Simulation summary

crystal & symmetry & system & functional & remark & result \\
\hline
α-quartz silicon dioxide & P3221 & Ge_Si-As_Si, charge 0, spin 1/2, about C1 symmetry, nucleus: Si with 4 O at 1.61 to 1.62 Å, 3.18 Å from the atom with the most spin & PBEsol on HSE06 geometries & this charge is never the stable one; the isotropic part lacks core polarization & isotropic HFCC of ²⁹Si -24.3 MHz; b(²⁹Si) (A∥ = a + 2b) -1.48 MHz \\
perovskite CaTiO3 & - & (111) film clamped to the lattice of SrRuO3, space group Pc, pseudocubic axes a ≤ b ≤ c, single domain at 0 K and fixed strain & DFT (LDA) & the same calculation in r2SCAN+rVV10 missed its lab check; the cell is polar, so this may be a frozen ferroelectric's response; r2SCAN+rVV10 overestimates undoped CaTiO3's permittivity & smallest eigenvalue of the static dielectric tensor 116; second-largest eigenvalue of the total (electronic + ionic) dielectric tensor 205; highest principal value of the static permittivity tensor 205 \\
indium zinc oxide (amorphous, 1 In per 3 Zn) & - & H atom (neighbours Zn at 1.66 Å (which has 3 O), Zn at 1.74 Å (4 O); nearest O at 2.53 and 2.70 Å) at interstitial H (charge -1; as H on metal; nearest metals Zn at 1.7 Å, Zn at 1.7 Å, Zn at 2.9 Å, In at 2.9 Å and Zn at 3.1 Å) & HSE06 on r²SCAN geometries & such values missed their lab check, which had only other elements; a learned potential made the glass; usually not the lowest form at this charge & ²H quadrupole coupling C_Q (eQV_zz/h) -0.041 MHz; electric field gradient asymmetry parameter 0.85 \\
oxygen vacancy in amorphous In–Zn–O (In:Zn = 1:5) & - & site-averaged & HSE06 + transition-state theory with r²SCAN prefactors & a learned potential made the glass; not checked against measurements & log10 of the vacancy hop rate (s⁻¹), lowest-barrier hop, charge state +2, 100 °C 4.2; log10 of the vacancy hop rate (s⁻¹), lowest-barrier hop, charge state +2, 250 °C 6.7; log10 of the vacancy hop rate (s⁻¹), lowest-barrier hop, charge state +2, 400 °C 8.1 \\
gallium(III) phosphide (GaP) & - & W_Ga center, N_defect = 1e20 cm^-3, charge state -1, free-carrier scattering omitted & r²SCAN + T-matrix and Boltzmann transport & this method missed its lab check on dopants that give free carriers; the defect's scattering is probably a little low & κL (300 K, defect IFC perturbation only) 79.5 W/m·K \\
bixbyite indium sesquioxide & - & Ni_In center, In site, CN = 6 (O), d_avg = 2.18 Å, M = 0 μB (q = +1), 1 μB (q = 0) & DFT (r2SCAN) & such barriers missed their lab check, and real ones can be far lower & classical barrier for electron capture at charge state +1 (configuration-coordinate diagram) 0.01 eV; electron capture barrier from Marcus theory (initial charge state +1) 0.01 eV \\
CH3CH2OH adsorbed on Mo(110) precovered with 1.8 CH2CHCHCH2 per nm² & - & 1.12 nm² cell & r²SCAN+rVV10//rev-vdW-DF2 & the same calculation in rev-vdW-DF2 missed its lab check on clean surfaces & adsorption energy E_ads (negative = bound) -0.94 eV; ΔE_ads relative to the clean surface (positive = weaker adsorption) 0.13 eV \\
polar orthorhombic Hf0.5Zr0.5O2 (space group 29) with cation-site Ga at 6.25% and compensating O vacancies on 1.56% of the O sublattice & - & film constrained in plane to the (001) net of the polar phase, biaxially strained by -2%, own lowest-energy orientation, alloy modeled by one Hf15Zr15Ga2O63 SQS & r²SCAN+rVV10 & not checked against measurements & energy referenced to the polar Pca21 film -20.9 meV per formula unit \\
PbF2(111) in the β phase & - & reaction Pb* + F* + Hacac(g) → Pb(acac)* + HF(g) at a top Pb atom (originally bonded to 7 F), 1.35 nm² slab cell & HSE06-D3(BJ)//r²SCAN+rVV10 & not checked against measurements & ligand-uptake reaction energy 0.09 eV \\
beta-Si3N4 & P63/m & Y on Si's site, net spin 2 μB at charge +1 and 1 μB at charge 0 & HISS & it has rearranged away from the named sites; such values missed their lab check & energy released on relaxing charge state +1 from the equilibrium geometry of charge state 0 to its own 0.89 eV; S (q = +1, from the q = 0 geometry) 15; 1D effective phonon energy ħΩ, charge +1, +1/0 CCD 52 meV; energy released on relaxing charge state 0 from the equilibrium geometry of charge state +1 to its own 1.09 eV; S (q = 0, from the q = +1 geometry) 16; 1D effective phonon energy ħΩ, charge 0, +1/0 CCD 60 meV \\
C solute at the coincidence interface between Ru(0001) and Ti(0001) & - & 1.01 nm² of interface per solute atom, supercell with 16:13 surface cells, rotation angle 13.9°, in-plane strains in Ti of 2.2% and 2.2% & RPBE & the same calculation in r2SCAN missed its lab check; an idealized interface, with no sites tried inside the Ti; a lower, rearranged form isn't counted; the conductor would break within itself first & change in ideal work of separation per segregant atom, Rice-Wang thermodynamic model, segregant on the Ti fracture surface (negative if embrittling) -0.30 eV \\
bixbyite yttrium(III) oxide & - & H_i-N_O, charge-state-specific ground-state geometry & hybrid DFT (HSE06) & the pair may not be bound; not checked against measurements & relaxation volume in charge state +3 with the Fermi level at the valence band maximum 10.3 Å^3; V_rel (q = +3, EF = CBM) 24.2 Å^3 \\
Zr-doped polar orthorhombic HfO2 (Pca2₁) with Zr on 75% of cation sites & - & fully relaxed, one Zr24Hf8O64 SQS, lowest unconstrained polarization switching pathway found for 32 f.u. & r²SCAN+rVV10 & not checked against measurements; its saddle is one of uniform reversal & polarization reversal barrier 51.3 meV per formula unit \\
single Pt atom on freestanding 1H-MoTe2 monolayer with one Te vacancy in the top Te layer & - & - & rev-vdW-DF2 on r²SCAN+rVV10 geometries & the same calculation in r2SCAN+rVV10 missed its lab check & binding strength at the deepest site, measured from the isolated atom (positive if bound) 6.19 eV; ΔETS for atom permeation, referenced to the gas-phase atom -2.89 eV; ΔE_min (ref. adatom on pristine sheet) -2.67 eV; transition-state energy for passing through the sheet, relative to an adatom on the pristine sheet 0.63 eV \\
ZrIrSn & P-62m & r2SCAN structure & HSE06 + Boltzmann transport with a constant mean free path & the same calculation in r2SCAN missed its lab check; so anisotropic that a polycrystal's value can lie far from the mean; numerically unsure, as it hardly conducts in one direction & apparent Hall density at T = 295 K based on the magnitude of the average RH 0.0894 ×10²² cm⁻³ \\
cubic elemental silicon (Si) & Fd-3m & Ga on Si's site at the extrinsic stacking fault on (111), q = -1 & HSE06 on r²SCAN geometries (VASP) & not checked against measurements & segregation energy at the site closest to the fault plane (negative = bound) -0.009 eV; minimum segregation energy among sites near the fault, negative if attractive -0.030 eV \\